tetragonal barium metatitanate, -2.4% biaxial strain in the (001) plane | PBE | energy relative to the unstrained cell: 9.895 meV/atom | mean in-plane stress, positive in tension: -4.452 GPa